Simulation summary

Task: estimate the harmonic transition-state theory on optB88-vdW//rev-vdW-DF2 result for the dissociation of adsorbed CCHC to adsorbed CHC and C on the Ru(0001) surface with atomic oxygen preadsorbed at a coverage of 3.9 nm⁻² (1.02 nm² cell) (remark: the same calculation in rev-vdW-DF2 missed its lab check on clean surfaces' barriers; the barrier may be too high, as the path starts above the reactants' lowest state).
Answer: log10 of the forward rate constant in s⁻¹ (200 °C) -0.1, log10 of the forward rate constant in s⁻¹ (300 °C) 2.3, log10 of the forward rate constant in s⁻¹ (400 °C) 4.0 and log10 of the backward rate constant in s⁻¹ (300 °C, per site at unit coverages) 5.7